1. (10-11) NiPd2Ge4 surface (R-3m), 9.9 Å film: HSE06 (remark: doubtful: it includes the strain energy of another functional's geometry) E_surf 0.8 J m⁻²
2. HfZrN2 (P63/mmc), (11-20) surface, 7.9 Å film: GAM (remark: doubtful: it includes the strain energy of another functional's geometry) E_surf 2.3 J m⁻²
3. In2ZnCu2S5 (Cm): r2SCAN+D4 calculated band gap E_g 0.3 eV
4. Zn3Hg3CdTe7 (R3m): LDA calculated electronic gap between occupied and empty levels 0.000 eV
5. Ga3Al2N3As2 (R3m): v2-sregTM DOS near E_F (about ±0.4 eV) 0.120 states/eV per atom
6. Sc5IrIn4 (P4/mmm), (110) surface, 8.9 Å film: HSE06 (remark: doubtful: a missing or small moment may come from starting with too little spin, or none) maximum local spin moment 0.200 μ_B
7. PtPd8As2 (C2/m), (110) surface, 11.5 Å film: MACE-MPA-0 (machine-learned potential) E_surf 1.3 J m⁻²
8. TiMo2NbC4 (C2/m), (010) surface, 6.1 Å film: r2SCAN+SOC (remark: doubtful: it includes the strain energy of another functional's geometry) E_surf 3.0 J m⁻²
9. GaSrBa2 (P4/mmm): r2SCAN+SOC DOS near E_F (about ±0.4 eV) 0.961 states/eV per atom
10. (10-10) CuCoRu surface (P-3m1), 8.9 Å film: HSE12 DOS near E_F (about ±0.2 eV) 0.315 states/eV per atom, spin polarization near E_F -13.87 %, maximum local spin moment 2.357 μ_B
11. Al4InP4As (Imm2), neutral In on the Al site (In_Al) (site 3 of 4), 30-atom cell: r2SCAN average outward movement of the atoms coordinating the defect site 0.141 Å, maximum atomic displacement in the host lattice 0.144 Å
12. Ga3In3As2Sb4 (Pmm2), Zn substitutional on Ga (Zn_Ga) (site 1 of 3), 1 in 6: optB88-vdW substitution energy 0.5 eV
13. ScPtGa (Pnma), (010) surface, 8.7 Å film: r2SCAN E_surf 1.6 J m⁻²
14. CaCdI4 (C2/m), sheet, 2 layers: HSE06+D3 CBM depth below vacuum 3.7 eV
15. SnTi2 (P63/mmc), Sb substitutional on Sn (Sb_Sn), 25% Sb: PBEsol DOS near E_F (about ±0.4 eV) 0.986 states/eV per atom
16. Cu2HgIn2S5 (Cm): PBEsol ΔH_f -0.4 eV/atom
17. MgBaTe2O7 (Ama2), Sb substitutional on Te (Sb_Te) (4-fold site), 1 in 12: HSE06 a 5.571 Å, cell parameter along the b axis 15.43 Å, cell parameter along the c axis 7.299 Å, average nearest-neighbor distance at the 4-coordinate dopant site 1.983 Å, change in cell volume per atom 0.299 %
18. Hg5CdS6 (P1), Ag substitutional on Cd (Ag_Cd), 1 in 4: r2SCAN+D3(BJ) a 4.186 Å, cell parameter along the b axis 6.980 Å, cell parameter along the c axis 10.21 Å, average nearest-neighbor distance at the 4-coordinate dopant site 2.568 Å, change in cell volume per atom -0.770 %
19. (0001) Pt3Te8 surface (R-3), 3.6 Å film: HSE06 (remark: doubtful: it includes the strain energy of another functional's geometry) E_surf 0.2 J m⁻²
20. Al3InPAs3 (R3m): HSE06 V/N 24 A^3/atom
21. Al2Pd4YLa (P-6m2), Cd substitutional on Al (Cd_Al), 1 in 8: SCAN DOS near E_F (about ±0.4 eV) 0.511 states/eV per atom
22. AlCoMoTi (F-43m), Nb substitutional on Ti (Nb_Ti), 25% Nb: PBEsol+DMFT largest paramagnetic-state d-shell local moment at long times 0.457 μ_B, maximum short-time (τ = 0) d-shell moment 1.734 μ_B
23. PdSeICl (P-1), two-dimensional crystal, 2 layers: SCAN+rVV10 (remark: doubtful: the cells may differ in a second way, such as a distortion that only some of them made, so their differences needn't come from the stated change) CBM depth below vacuum 4.8 eV
24. (110) Pd5RuGeSi2 surface (Amm2), 5.2 Å film: r2SCAN average nearest-neighbour interatomic distance 2.354 Å, separation of the film's two opposite outermost atomic planes 4.365 Å, minimum atomic pair distance r_min 2.272 Å